Simulation summary

The (11-20) surface of hexagonal KSrCO3F (P-6m2) (13.1 Å film) was studied in PBEsol, where its surface energy per unit area equals 0.45 J/m^2.